θ-CuAl2 with Pd substituted on Al sites at the (112)[1-10] symmetric tilt grain boundary, one segregated atom for every 0.83 nm² of boundary
functional: RPBE
remark: not checked against measurements
segregation energy from a substitutional site in bulk CuAl2 (negative if bound) (most stable site): -0.75 eV